Calculated properties

Bi6FeP2O14F2 (C2/c) by r2SCAN+U -> net spin moment 0.0 μB per atom
Sc₃MoMn₈ (P1) by r²SCAN -> net spin moment 0.0 μB per atom
Fe₇Al₂ (P3̄m1) by r²SCAN -> net spin moment 1.9 μB per atom
Ta₃NbFe₈ (R3m) by r²SCAN -> net spin moment 1.4 μB per atom
Pb2OsF8 (P-1) by r2SCAN+rVV10 -> net spin moment 0.0 μB per atom
SrCaCuS₃ (Cmcm) by r²SCAN -> net spin moment 0.0 μB per atom
Ba₅SrIn₆ (Immm) by r²SCAN -> net spin moment 0.0 μB per atom
Cs₂KAmCl₆ (Fm3̄m) by r2SCAN+rVV10 -> net spin moment 0.6 μB per atom
Ca₃Mg (P6₃/mmc) by r²SCAN -> net spin moment 0.1 μB per atom
YbNi (Pnma) by r²SCAN -> net spin moment 0.0 μB per atom
LaCu₂As₂O₄Se₂ (C2/m) by r²SCAN -> net spin moment 0.0 μB per atom
Mn₃CuAl₄ (P4/mmm) by r²SCAN -> net spin moment 0.0 μB per atom
ZrTi₄Se₈ (R3̄m) by r²SCAN -> net spin moment 0.1 μB per atom
BaBe₂MnF₈ (C2/m) by r2SCAN+U -> net spin moment 0.4 μB per atom
BaLa2CuO5 (I4cm) by r2SCAN+U -> net spin moment 0.1 μB per atom [experimental value: BaLa2CuO5 (La 422-phase, tetragonal P4/mbm): saturation moment per atom 0.95 μB (per Cu atom)]
Rb₃CuF₅ (P4/mbm) by r²SCAN -> net spin moment 0.1 μB per atom
Cs₃ReCl₂F₆ (C2/m) by r²SCAN -> net spin moment 0.2 μB per atom
Ba₂ScNpS₆ (P2₁/c) by r2SCAN+rVV10 -> net spin moment 0.0 μB per atom
CrNiIr₂ (Pmmm) by r²SCAN -> net spin moment 0.2 μB per atom
CrMnAl (I4mm) by r²SCAN -> net spin moment 0.0 μB per atom
V₃CoRh₂ (Cmmm) by r²SCAN -> net spin moment 0.0 μB per atom
EuAmO₄ (R3̄m) by r²SCAN -> net spin moment 1.7 μB per atom
Hf₃VC₂As₂ (P3m1) by r²SCAN -> net spin moment 0.0 μB per atom
Co₄NiPt₄ (I4/mmm) by r²SCAN -> net spin moment 1.1 μB per atom